Q: What does HISS give for K$_4$Na$_2$PSb (space group P$\bar{6}$m2, No. 187) (remark: without LO-TO splitting)?
A: The highest optical phonon frequency at Γ is 178 cm⁻¹.

Task: estimate the PET-OMAD-S (machine-learned potential) result for MgCd3O4 (space group P-43m) (remark: without LO-TO splitting).
Answer: highest optical phonon frequency at Γ 493 cm⁻¹